Within DFT-r2SCAN, IrPtPd2Si4 [Pm, monoclinic] is found to have a ΔHf of -0.65 eV atom⁻¹. Within DFT-PBE, the (11-20) Pb2SSe surface [R-3m, rhombohedral] (thickness t = 10.8 Å) is found to have a CBM depth below vacuum of 4.30 eV. Within DFT-r2SCAN, a neutral N vacancy defect (VN) (site 1 of 5) in In2Ga3N5 [R3m, rhombohedral] (periodic cell with 30 atoms) is found to have a total spin moment ms of the cell of 0.938 Bohr magnetons and a max. atomic spin moment ms of 0.161 Bohr magnetons. Al4Sb3As [P-43m] was studied in SevenNet-0 (machine-learned potential), where its K0 equals 53 GPa. the (110) tetragonal AgGaS2 surface (thickness t = 4.0 Å) was studied in revPBE (remark: doubtful: it includes the strain energy of another functional's geometry), where its surface energy σ equals 0.16 J m⁻². A neutral Se vacancy in a sheet of PdSeO3 (20-atom cell) was studied in DFT-PBE, where its total spin moment ms of the cell equals 2 Bohr magnetons and its max. atomic spin moment ms equals 0.316 Bohr magnetons. Within HSE06@PBE, ZnHgS2 [Cm, monoclinic] is found to have a theoretical energy band gap of 1.63 eV. Within DFT-PBEsol, Cd3ZnSe4 [Cm, monoclinic] is found to have a volume of 26.7 Å³/atom. Bi3Se4 [R-3m, rhombohedral] was studied in PBE+D3(BJ), where its lattice constant a equals 4.324 Å, its lattice parameter c equals 36.75 Å, its density equals 7.892 g/cc, its mean nearest-neighbor separation equals 2.913 Å and its mean layer spacing equals 12.25 Å. When it is measured, a = 4.23, c = 40.5 Å (rhombohedral, related to tetradymite, hexagonal axes, electron diffraction). Within PBE+D3(BJ), a Te-on-I substitution (TeI) in NiBrI [R3m, rhombohedral] (on 1 of 8 sublattice sites) (remark: doubtful: the moment doesn't fit the electron count, so bands are partly filled on this k-mesh) is found to have a total spin moment ms of the cell of 0.791 Bohr magnetons and a max. atomic spin moment ms of 1.237 Bohr magnetons. TaV2W3 [Cmmm, orthorhombic] was studied in PET-OMat-S (machine-learned potential), where its lowest ω_opt(Γ) (< 0 if imaginary) equals 57.26 1/cm. Within DFT-PBE, the (100) SnSi2Ge3 surface [I-4m2, tetragonal] (8.1 Å layer with hydrogen surface passivation) is found to have a theoretical direct gap Eg,dir of 0.854 eV. Within DFT-PBEsol, the (010) Sn2Ge3SeTe4 surface [Cm, monoclinic] (thickness t = 4.2 Å) is found to have a surface energy σ of 0.26 J m⁻². Within DFT-PBE, neutral antisite As on the Pt sublattice (AsPt) in PtAs2 [P-3m1, trigonal] (periodic cell with 27 atoms) is found to have a density of states N(E) averaged over approximately EF ± 0.4 eV of 0.446 states/eV per atom. Within DFT-PBE, the (0001) MoGaSi surface [P3212, trigonal] (thickness t = 11.0 Å) is found to have a surface energy σ of 1.96 J m⁻². Within DFT-r2SCAN, a neutral Mo vacancy defect (Va_Mo) (13-fold site) in V2Mo8Ge3Si3 [C2, monoclinic] (periodic cell with 32 atoms) is found to have a density of states N(E) averaged over approximately EF ± 0.4 eV of 0.614 states/eV per atom. Within DFT-PBE, S substituting for N (next to 6 Zr) in ZrTiVN3 [P-3m1] (5.56% S) is found to have a lattice constant a of 3.108 Å, a lattice parameter c of 15.06 Å, a mean distance between the dopant and its 6 nearest neighbours of 2.487 Å and a relative change in volume per atom of 3.415 %. Within DFT (LDA), W substituting for Mo in TaMoSe4 [P-6m2] (under -0.75% of biaxial strain in the (0001) plane, 1 in 4) is found to have a density of states N(E) averaged over approximately EF ± 0.4 eV of 0.374 states/eV per atom. the (100) SiGe surface [Pmma, orthorhombic] (3.9 Å layer with hydrogen surface passivation) was studied in DFT-PBE, where its CBM depth below vacuum equals 2.84 eV. A sheet of FePS3 was studied in DFT (LDA), where its VBM depth below vacuum equals 4.79 eV. The (010) surface of PtPdGeSi [Pmc21] (12.2 Å film) was studied in revPBE (remark: doubtful: it includes the strain energy of another functional's geometry), where its surface energy σ equals 1.24 J m⁻². HfTaNbC3 [P3m1] was studied in LAK, where its density of states N(E) averaged over approximately EF ± 0.4 eV equals 0.266 states/eV per atom. the (010) In2GaP3 surface [Imm2, orthorhombic] (thickness t = 12.1 Å) was studied in rSCAN (remark: doubtful: it includes the strain energy of another functional's geometry), where its surface energy σ equals 0.76 J m⁻². the (100) Ga4AlSb5 surface [Imm2, orthorhombic] (thickness t = 4.4 Å) was studied in DFT-r2SCAN, where its CBM depth below vacuum equals 3.82 eV.